First-principles data

tantala in Cmmm, point defect F(O) (site 2 of 3), with 20% fluorine by PBE -> cell length a 4.076 Å, b-axis length 13.07 Å, c-axis length 3.851 Å, ⟨d⟩ from the doped site to its 3 NNs 2.221 Å, volume change per atom 3.632 %
B2 RhAl in Pm-3m by PBE -> cell length a 3.001 Å [expt.: a = 2.981 Å (B2)]
Si3Ge2Sn in P3m1 by PBEsol -> cell length a 4.033 Å, c-axis length 9.878 Å
Ag2O in P42/nnm, H substituting for O, under -1.6% of biaxial strain in the (001) plane, 1 in 8 by PBE -> cell length a 4.739 Å, c-axis length 4.796 Å, ⟨d⟩ from the doped site to its 4 NNs 1.817 Å, volume change per atom -3.002 %